Simulation summary

Task: estimate the optB86b-vdW on r²SCAN geometries result for Bi on Al's site in Ta2AlC in P63/mmc (remark: not checked against measurements; may not be converged with the cell's size).
Answer: solution energy of Bi relative to bulk Bi and bulk Al 1.93 eV

Task: estimate the DFT (r2SCAN) result for Na on Al's site in Mo3Al in Pm-3n (rich limits set by the pure elements or spontaneous vacancies, ignoring other compounds) (remark: not checked against measurements).
Answer: heat of solution of bulk sodium at the Mo-rich limit 3.64 eV and heat of solution of bulk sodium at the Al-rich limit 4.67 eV

Q: What does RPBE on r²SCAN geometries give for the point defect Y_Hf in hafnium boride HfB2 in P6/mmm (element-rich limits at μi = μi(pure element) or where a vacancy formation energy reaches zero, other compounds neglected) (remark: not checked against measurements; may not be converged with the cell's size)?
A: The heat of solution of bulk yttrium at the Hf-rich limit is 1.18 eV and the heat of solution of bulk yttrium at the B-rich limit is -1.75 eV.

Q: What does r²SCAN+rVV10 give for one triplet O2 molecule in amorphous GeO2 (at one cell's lowest site, centred 2.96 Å from the nearest atom of the undisturbed glass, closest contact O to O 2.95 Å) (remark: not checked against measurements; a learned potential made the glass; the search can miss sites where the gas takes an electron or reacts)?
A: The dissolution energy (referenced to the free gas, negative if favorable) is -0.30 eV and the zero-point energy correction to the solution energy is 0.02 eV.

Task: estimate the RPBE on r²SCAN geometries result for the point defect Ni_C in zirconium carbide ZrC in Fm-3m (element-rich limits at μi = μi(pure element) or where a vacancy formation energy reaches zero, other compounds neglected) (remark: not checked against measurements).
Answer: heat of solution of bulk nickel at the Zr-rich limit 2.02 eV and heat of solution of bulk nickel at the C-rich limit 2.90 eV

Task: estimate the PBEsol on r²SCAN geometries result for Al on Ti's site in TiSi2 in Cmcm (rich limits set by the pure elements or spontaneous vacancies, ignoring other compounds) (remark: not checked against measurements).
Answer: heat of solution of bulk aluminum at the Ti-rich limit 3.67 eV and heat of solution of bulk aluminum at the Si-rich limit 1.65 eV

Q: What does DFT (r2SCAN) give for the point defect Os_Ni in nickel silicide NiSi2 in Fm-3m (element-rich limits at μi = μi(pure element) or where a vacancy formation energy reaches zero, other compounds neglected) (remark: not checked against measurements)?
A: The heat of solution of bulk osmium at the Ni-rich limit is -1.06 eV and the heat of solution of bulk osmium at the Si-rich limit is -1.39 eV.

Q: What does PBEsol on r²SCAN geometries give for the point defect Sn_i in titanium carbide TiC in Fm-3m (remark: not checked against measurements; it pushes an atom of C off its site)?
A: The solution energy of Sn relative to bulk Sn is 9.05 eV.

Q: What does r²SCAN+rVV10 on r²SCAN geometries give for an interstitial Ca in phosphosilicate glass, one P to every eight Si (q = 0, ensemble mean over amorphous models, lowest-energy site in each) (remark: not checked against measurements; the glass is a bond-switching model)?
A: The solution energy relative to bulk Ca is -3.12 eV and the dissolution energy with respect to a free Ca atom is -5.36 eV.

Task: estimate the PBEsol on r²SCAN geometries result for the point defect Pt_Ti in titanium aluminum nitride Ti2AlN in P63/mmc (remark: not checked against measurements).
Answer: solution energy of Pt relative to bulk Pt and bulk Ti 2.11 eV

Task: estimate the RPBE on r²SCAN geometries result for the point defect Os_Ti in titanium silicide Ti5Si3 in P63/mcm (most favorable crystallographically distinct site) (remark: not checked against measurements).
Answer: solution energy of Os relative to bulk Os and bulk Ti 0.24 eV

Task: estimate the optB86b-vdW on r²SCAN geometries result for the point defect Ir_Nb in niobium carbide NbC in Fm-3m (element-rich limits at μi = μi(pure element) or where a vacancy formation energy reaches zero, other compounds neglected) (remark: not checked against measurements).
Answer: heat of solution of bulk iridium at the Nb-rich limit 2.94 eV and heat of solution of bulk iridium at the C-rich limit 2.81 eV

Task: estimate the r²SCAN+rVV10 on rescaled r²SCAN geometries result for the point defect Cl_i in V in Im-3m (lowest-energy site, Cl coordinated by 6 V, relative to gas-phase Cl2) (remark: not checked against measurements; run without spin, though r2SCAN would give the crystal moments).
Answer: dissolution energy neglecting zero-point vibrations 0.58 eV and ZPE-corrected solution energy (ZPE from r2SCAN) 0.64 eV

Task: estimate the RPBE on r²SCAN geometries result for the point defect Zr_Si in titanium silicide TiSi in Pnma (element-rich limits at μi = μi(pure element) or where a vacancy formation energy reaches zero, other compounds neglected) (remark: not checked against measurements).
Answer: heat of solution of bulk zirconium at the Ti-rich limit 2.07 eV and heat of solution of bulk zirconium at the Si-rich limit 3.55 eV

Q: What does PBEsol on r²SCAN geometries give for Pd on Zr's site in ZrSi2 in Cmcm (remark: not checked against measurements)?
A: The solution energy of Pd relative to bulk Pd and bulk Zr is 2.65 eV.

Q: What does DFT (r2SCAN) give for interstitial Si in amorphous Mo2C (seeded in the largest open-volume sites and relaxed, site-averaged) (remark: not checked against measurements; a learned potential made the glass)?
A: The solution energy relative to bulk Si is 0.51 eV.

Q: What does RPBE on r²SCAN geometries give for the point defect Co_O in iridium oxide IrO2 in P42/mnm (element-rich limits at μi = μi(pure element) or where a vacancy formation energy reaches zero, other compounds neglected) (remark: not checked against measurements)?
A: The heat of solution of bulk cobalt at the Ir-rich limit is 3.42 eV and the heat of solution of bulk cobalt at the O-rich limit is 4.33 eV.

Q: What does DFT (r2SCAN) give for interstitial Mo in amorphous Ti37Al27C36 (seeded in the largest open-volume sites and relaxed, site-averaged) (remark: not checked against measurements; a learned potential made the glass; an estimate, as the glass settled further at some sites)?
A: The solution energy relative to bulk Mo is 0.39 eV.

Q: What does DD-PBE0 on r²SCAN geometries give for amorphous SiO2 (densified) containing one interstitial Co atom (charge state q = +3, electron chemical potential at midgap, average over the cells' most stable sites) (remark: not checked against measurements; the glass is a bond-switching model; charge or spin leaves the guest in some cells; an electronic state is unsure)?
A: The dissolution energy with respect to a free Co atom is 3.06 eV.

Task: estimate the DFT (r2SCAN) result for the point defect Be_i in nickel silicide Ni3Si in Pm-3m (remark: not checked against measurements).
Answer: solution energy of Be relative to bulk Be 2.36 eV

Q: What does r²SCAN+rVV10 give for one HF molecule in a-SiOₓ (x = 1.75, Si40O70 model) (at the minimum-energy site of one simulation cell, centre 2.57 Å from the closest atom of the guest-free glass, closest contact H···O = 1.64 Å) (remark: not checked against measurements; the glass is a bond-switching model)?
A: The dissolution energy (referenced to the free gas, negative if favorable) is -0.57 eV and the zero-point energy correction to the solution energy is 0.08 eV.

Q: What does PBEsol on rescaled r²SCAN geometries give for interstitial Br in Ti2N in P42/mnm (most stable site, Br taken from HBr with release of H2) (remark: not checked against measurements)?
A: The dissolution energy neglecting zero-point vibrations is 4.05 eV and the ZPE-corrected solution energy (ZPE from r2SCAN) is 4.07 eV.

Task: estimate the optB86b-vdW on r²SCAN geometries result for the point defect Cd_i in hafnium carbide HfC in Fm-3m (remark: not checked against measurements; it pushes an atom of C off its site).
Answer: solution energy of Cd relative to bulk Cd 9.14 eV

Q: What does RPBE on r²SCAN geometries give for the point defect Os_Ta in tantalum silicide TaSi2 in P6222 (remark: not checked against measurements)?
A: The solution energy of Os relative to bulk Os and bulk Ta is 1.23 eV.

Task: estimate the PBEsol on r²SCAN geometries result for Zn on N's site in NbN in P-6m2 (remark: not checked against measurements).
Answer: heat of solution of zinc (references: bulk Zn, N2) 8.51 eV

Q: What does r²SCAN+rVV10 give for one CO2 molecule in non-crystalline GeSe2 (at the minimum-energy site of one simulation cell, centre 1.73 Å from the closest atom of the guest-free glass, closest contact O···Se = 3.04 Å) (remark: not checked against measurements; a learned potential made the glass; counted from a lower form of the glass)?
A: The dissolution energy (referenced to the free gas, negative if favorable) is -0.44 eV and the zero-point energy correction to the solution energy is 0.02 eV.

Q: What does PBEsol on rescaled r²SCAN geometries give for the bound B–vacancy pair, with the vacancy on the C site, in tungsten carbide WC in P-6m2 (B coordinated by 6 W and 2 C, vacancy formation energy included, B from B2H6 releasing H2, removed C referenced to elemental C) (remark: not checked against measurements)?
A: The dissolution energy neglecting zero-point vibrations is 0.78 eV and the ZPE-corrected solution energy (ZPE from r2SCAN) is 0.48 eV.

Q: What does PBEsol on r²SCAN geometries give for the point defect Ca_Si in molybdenum silicide MoSi2 in I4/mmm (element-rich limits at μi = μi(pure element) or where a vacancy formation energy reaches zero, other compounds neglected) (remark: not checked against measurements; may not be converged with the cell's size)?
A: The heat of solution of bulk calcium at the Mo-rich limit is 2.74 eV and the heat of solution of bulk calcium at the Si-rich limit is 3.64 eV.

Task: estimate the DFT (r2SCAN) result for interstitial Ge in W2C in P-31m (remark: not checked against measurements).
Answer: solution energy of Ge relative to bulk Ge 5.28 eV

Q: What does DFT (r2SCAN) give for interstitial Fe in Ta5N6 in P63/mcm (remark: not checked against measurements; the ideal crystal is unstable in this method)?
A: The solution energy of Fe relative to bulk Fe is 2.32 eV.

Q: What does HSE06 on r²SCAN geometries give for a single Mg impurity atom in H-free SiOC glass with 9% C (charge state q = +2, electron chemical potential at midgap, average over the cells' most stable sites) (remark: not checked against measurements; the glass is a bond-switching model)?
A: The dissolution energy with respect to a free Mg atom is -1.74 eV.

Task: estimate the PBE0-D3(BJ) on r²SCAN+rVV10 geometries result for one Ne atom in non-crystalline Al2SiO5 (at the minimum-energy site of one simulation cell, centre 2.59 Å from the closest atom of the guest-free glass, closest contact Ne···O = 2.64 Å) (remark: not checked against measurements; a learned potential made the glass).
Answer: dissolution energy (referenced to the free gas, negative if favorable) 0.07 eV